DFT results

Within BLYP, a (10-10) slab of MoPd2Au2 in P-3m1, trigonal (4.8 Å thick) is found to have a calculated band gap Eg of 0.00 eV.

Within HSE06 hybrid DFT, a neutral Pd-on-Ga antisite (PdGa) in Mg3Y3PdGa2 in P31m, trigonal (27-atom supercell) is found to have a N(E) within ~0.4 eV of EF of 0.600 states/eV per atom.

Within rVV10, a neutral Se monovacancy (VSe) (site 4 of 4) in SnPt2S2Se4 in P3m1, trigonal (36-atom supercell, referenced to the pure elements) is found to have a defect formation energy of 1.75 eV.

A (111) slab of La2NiGa6 in Fm-3m, cubic (10.2 Å thick) was studied in SOGGA, where its N(E) within ~0.2 eV of EF equals 0.566 states/eV per atom.

A (110) slab of ZrTaC (around 9 Å in thickness, indices relative to the ordered structure's axes, outermost C exchanged for B) was studied in HSE06 hybrid DFT, where its N(E) within ~0.2 eV of EF equals 0.405 states/eV per atom.

A neutral N monovacancy (VN) (site 7 of 8) in ScIn6GaN8 in Pm, monoclinic (32-atom supercell, referenced to the pure elements) was studied in DFT-LDA (remark: doubtful: it includes the strain energy of another functional's geometry), where its defect formation energy equals 2.64 eV.

A neutral Ag vacancy (site 1 of 5) in Ag5Cu4 in I4mm (36-atom cell) was studied in DFT-LDA, where its N(E) within ~0.4 eV of EF equals 0.284 states/eV per atom.

A sheet of NbS2 in P-6m2 (1 layer) was studied in r²SCAN+rVV10, where its N(E) within ~0.2 eV of EF equals 0.927 states/eV per atom.